r²SCAN predicts that Sr2CuO2F (space group R-3m) has an electric field gradient (EFG) Vzz at fluorine nuclei of -1.83 ×10²¹ V/m² and an EFG asymmetry parameter η at the F site of 0.00. r2SCAN+rVV10 predicts that Ba₃AcInS₆ (space group R-3c, no. 167) has an electric field gradient (EFG) Vzz at barium nuclei of 4.73 ×10²¹ V/m², an EFG asymmetry parameter η at the Ba site of 0.88, a magnitude of e²qQ/h at the Ba site of 27.0 MHz, a Ba NQR frequency ν_NQR (highest line) of 15.2 MHz, an electric field gradient (EFG) Vzz at indium nuclei of -1.72 ×10²¹ V/m² and an EFG asymmetry parameter η at the In site of 0.00.